Calculations on La2Mg15Ag2 (R-3m) with r2SCAN yield a nearest-neighbour Mg–Mg distance of 2.95 Å, a nearest-neighbour Ag–Ag distance of 2.99 Å and a La–Ag nearest-neighbor distance of 3.49 Å.
Calculations on Li4BiCuO6 (C2) with r2SCAN yield a Cu–O nearest-neighbor distance of 2.00 Å, a Li–O nearest-neighbor distance of 2.02 Å and a Bi–O nearest-neighbor distance of 2.09 Å.
Calculations on TiMnB (P-62m) with r2SCAN yield a Mn–B nearest-neighbor distance of 2.15 Å and a Ti–B nearest-neighbor distance of 2.40 Å.
Calculations on C5HF4N (Pnma) with r2SCAN+rVV10 yield a C–H nearest-neighbor distance of 1.08 Å, a C–N nearest-neighbor distance of 1.31 Å and a C–F nearest-neighbor distance of 1.34 Å.